When a Zn atom (with a share of the trapped electrons; neighbours O at 1.94, 2.00 and 2.36 Å; nearest metal Ga at 2.42 Å; 1.54 Å from the defect) at an O vacancy (charge 0; the missing O was bonded to 1 Ga and 3 Zn; nearest metals Ga at 1.5 Å, Zn at 1.5 Å, Zn at 2.6 Å, Zn at 2.7 Å and Ga at 3.6 Å) in amorphous form of InGaZnO4 is calculated with DFT-r2SCAN (remark: such values missed their lab check; a learned potential made the glass), the electric quadrupole interaction constant C_Q(⁶⁷Zn) is 26.3 MHz and the EFG asymmetry parameter η is 0.45.